| Formula | Space group | Case | Theory | Remark | Result |
|---|---|---|---|---|---|
| Ta₄WN₅ | No. 187 | - | r²SCAN+SOC | - | average volume per atom 10.6 Å^3/atom |
| H₂As₂ZrO₆ | No. 164 | - | RPA@r²SCAN | - | formation energy -1.70 eV per atom |
| La₂RuCuC | No. 123 | - | PBEsol | - | in-plane ρλ product 18.32 10⁻¹⁶ Ω m²; c-axis resistivity scaling figure of merit (ρ0λ) 10.61 10⁻¹⁶ Ω m²; Hill-averaged Poisson ratio 0.334 |
| Rb₂MgCdF₆ | No. 225 | - | r2SCAN | without LO-TO splitting | ω_max(Γ) 502 cm⁻¹ |
| ZrTaZn | No. 74 | - | LDA | - | formation energy -0.07 eV per atom |
| La₃Y₃Bi₃Te₂Se | No. 8 | - | r2SCAN | - | formation energy -1.53 eV per atom |
| MgAl₂Se₃S | No. 8 | - | PBEsol | - | conduction-band effective mass 0.24 m₀ |
| AlAsSnSe | No. 156 | - | HSE06+D3 | - | calculated band gap 1.25 eV |
| Cd₂Si₂As₃N | No. 5 | - | r2SCAN | - | formation energy -0.24 eV per atom |
| InMgBi | No. 216 | 3 GPa | PBEsol | - | DOS near EF (about ±0.2 eV) 0.283 states/eV per atom; average vF 7.371 10⁵ m/s |
| La₂YLuO₆ | No. 187 | - | PBEsol | - | average volume per atom 19.9 Å^3/atom |
| HfZr₃Hg₂ | No. 99 | at the lattice parameters of HfZr₃Pt₂ | PET-OMAD-S (machine-learned potential) | without LO-TO splitting | ω_max(Γ) 223 cm⁻¹ |
| Mg₃PtAl₃Si₂ | No. 189 | - | PBEsol | - | formation energy -0.42 eV per atom |
| Ga₂Sb | No. 194 | - | PET-OMAD-S (machine-learned potential) | without LO-TO splitting | ω_max(Γ) 128 cm⁻¹ |
| SrMg₅ | No. 191 | - | vdW-DF2 | - | B0 28 GPa |
| AuCrS₂ | No. 166 | - | PBEsol+SOC | - | largest atomic spin magnetic moment 2.854 μB; maximum absolute site-resolved orbital moment m_orb 0.027 μB |
| Ba₃Mn₂O₈ | No. 166 | - | r2SCAN | - | magnetic moment 0.31 μ_B/atom |
| L12 PtAu₃ | No. 221 | - | HSE12s | without LO-TO splitting | ω_max(Γ) 153 cm⁻¹ |
| Y₂OS₂ | No. 72 | - | r²SCAN+D3(BJ) | doubtful: it includes the strain energy of another functional's geometry | formation energy -3.01 eV per atom |
| Ca6InGaO2 | Fm-3m | at 4 GPa | r2SCAN | - | average volume per atom 21.0 Å^3/atom |
| NiIn₂ | No. 225 | - | PBEsol+DMFT | - | largest local d moment surviving at long times in the paramagnet 0.031 μB; max. instantaneous d moment 0.943 μB; quasiparticle mass enhancement 1.148 |
| TaAg₂In | No. 10 | - | HSE06 | without LO-TO splitting | ω_max(Γ) 175 cm⁻¹ |
| Y₄Ge₂Br₃Cl | No. 8 | - | TM | doubtful: the gap is so narrow that the bands may be crossed or inverted | calculated band gap 0.07 eV |
| YInGa₂N₄ | No. 156 | - | PBEsol | doubtful | direction-averaged optical dielectric constant 7.276; mean phonon thermal conductivity κph at a temperature of 300 K 28.76 W/(m K); κ_lat ⊥ c at room temperature 35.51 W/(m K); c-axis component of the lattice thermal conductivity tensor at room temperature 15.26 W/(m K); average lattice thermal conductivity of the isotopically pure crystal at room temperature 29.44 W/(m K); direction-averaged n(0) 2.697 |